| formula | system | theory | remark | ¹⁷O quadrupolar coupling constant C_Q [MHz] |
|---|---|---|---|---|
| amorphous InGaZnO4 | O atom (bonded to 2 In, 1 Ga and 1 Zn; 3.42 Å from the defect) at an O vacancy holding one H (charge -1; as H on metal; the missing O was bonded to 3 In and 1 Ga; nearest metals Ga at 1.5 Å, Zn at 1.9 Å, Ga at 2.2 Å, Zn at 3.2 Å and Ga at 3.3 Å) | LAK on r2SCAN geometries | such values missed their lab check; a learned potential made the glass; metals trap two of the electrons, and in HSE06 such forms are almost never as stable as charge +1; the sign means little, as η is near 1 | -2.10 |